the RPA on formation and cohesion (on r2SCAN's orbitals) predicts that ScTi$_2$N$_3$ (P$\bar{3}$m1) has a cohesive energy E$_{coh}$ from ACFDT-RPA of 6.45 eV/atom.
the RPA on formation and cohesion (on r2SCAN's orbitals) gives YCoAl$_5$ (P4/mmm) a cohesive energy E$_{coh}$ from ACFDT-RPA of 4.00 eV/atom.
the RPA on formation and cohesion (on r2SCAN's orbitals) predicts that ZrNbCN (P6$_3$mc) has a cohesive energy E$_{coh}$ from ACFDT-RPA of 7.44 eV/atom.
the RPA on formation and cohesion (on r2SCAN's orbitals) predicts that LiCu$_2$Sn (P6$_3$/mmc) has a cohesive energy E$_{coh}$ from ACFDT-RPA of 3.06 eV/atom.